Simulation summary

## Li5BeGeSi in P-6m2
r2SCAN results
magnetic moment: 0.0 μB per atom